When an isolated slab with 10 metal-atom layers built from bulk ferroelectric Pca21 Hf$_{0.5}$Zr$_{0.5}$O$_2$ in the (111) orientation (P$_s$ along c, interleaved Hf and Zr atomic layers, H⁺(ads) on the negative surface and OH⁻(ads) on the positive, 1 each per 45 Å² cell) is calculated with r2SCAN+rVV10 (remark: not checked against measurements), the surface stress f along the 7.14 Å cell axis (f > 0 for tension) is 5.60 N/m, the surface stress perpendicular to the 7.14 Å cell edge (tensile positive) is 3.05 N/m and the shear surface stress along the 7.14 Å cell edge (absolute value) is 0.15 N/m.